Calculated properties

| compound | symmetry | theory | result |
|---|---|---|---|
| orthorhombic CuGa<sub>2</sub>Rh | #67 | r2SCAN, from the optical spectrum | free-carrier plasma frequency ω<sub>p</sub> 2.28 eV |
| Cu2HgSiTe2Se2 | C2 | DFT-r2SCAN | net magnetic moment μ 0.00 μ_B/atom |